RhSi (P213), cleavage on the (100) plane, B20 structure, cut between atomic planes 1.43 Å apart, with Rh and Si outermost on both sides by DFT (r2SCAN) (remark: not checked against measurements) → relaxed cleavage energy (sum over both faces, 1×1 cell) 3.03 J m-2, sum of the unrelaxed surface energies of the two cleavage faces (γ1 + γ2) 3.34 J m-2, theoretical cohesive strength for rigid-block separation 25.1 GPa, separation δ at maximum traction 0.45 Å, unrelaxed work of separation per bond broken 0.33 eV
In-Zn-O in the amorphous phase (In:Zn at. ratio 1:2), O atom (bonded to 1 In and 3 Zn; 3.48 Å from the defect) at interstitial H (charge +1; as a hydroxyl; nearest metals Zn at 2.5 Å, In at 2.6 Å, Zn at 2.6 Å, Zn at 2.6 Å and In at 3.0 Å) by HSE06 on r²SCAN geometries (remark: such values missed their lab check; a learned potential made the glass; includes a lasting rearrangement of the glass) → nuclear quadrupole coupling constant C_Q of ¹⁷O 2.95 MHz
ordered In0.5Ga0.5As, In primary knock-on atom (PKA), CuAu-type ordered zincblende, As_4 first-neighbour shell, 144 atoms, T = 0 K, direction [-0.52 -0.3 1] at 24° to the closest bond, passing 1.1 Å from the As atom 2.4 Å ahead, one MD run with a 17.2 eV recoil by r²SCAN molecular dynamics → distance between the recoiling atom and its original site 835.49 fs into the recoil 0.90 Å
tetragonal (P42/nmc) ZrO2 with Pr on 18.8% of the cation sites and compensating vacancies on 4.69% of the O sites, stress-free, one quasi-random Zr26Pr6O61 cell by r²SCAN+rVV10 (remark: the tetragonal cell is distorted, and is tetragonal only on average; nearer to cubic than to tetragonal) → volume/cation 35.08 Å^3